formula & space group & case & experiment & theory & theoretical band gap [eV] \\
\hline
stannite-type Cu2ZnGeS4 & - & - & band gap = 2.25 eV (stannite, 300 K, direct) & HSE06 hybrid DFT & 1.70 \\
HgRh2NiC & P4/mmm & - & - & HSE06 hybrid DFT & 0.00 \\
AlHI & Immm & using the InHI cell parameters & - & M05-2X & 4.18 \\
monoclinic As2Se3 & P21/c & - & band gap = 2.1 eV (crystalline) & HSE06+D3(BJ) & 1.75 \\
RbMgP & P4/nmm & on the lattice of KMgP & - & DFT-LDA & 1.53 \\
Si3Ge2Sn & I-4m2 & under uniaxial strain of +2.4% in the [001] direction, other dimensions fixed & - & B3LYP & 1.36 \\
RbKAuBi & P2_1/m & - & - & DD-RSH-CAM & 1.56 \\
MgCd2HgSe4 & I-42m & -2.4% biaxial strain in the (001) plane & - & HSE06 hybrid DFT & 1.54 \\
FeNi5Ga2 & I4/mmm & - & - & PBEsol+DMFT & 0.00 \\
GeS2 & I-42d & uniaxial strain ε = -2.4% along [110] & unstrained GeS2 (amorphous, glass): optical gap = 3.2 eV (approximate) & HLE16 & 2.98 \\
Cr3Ga & Fm-3m & - & - & r2SCAN meta-GGA & 0.00 \\
TlYS2 & R3m & using the CsYS2 cell parameters & - & DD-RSH-CAM & 2.55 \\